DFT results

Formula; Theory; Remark; Valence offset (film less substrate) [eV]; Conduction offset (film less substrate) [eV]
cubic boron arsenide (111)A/trigonal praseodymium(III) oxide (0001) stack, coincidence cell 2; r2SCAN+rVV10 with HSE06 band edges; 4f levels left out; 2.62; -0.819
tetragonal niobium dioxide (100)/tetragonal magnesium fluoride (100) stack; r2SCAN+rVV10 with HSE06 band edges; -; 6.21; -1.90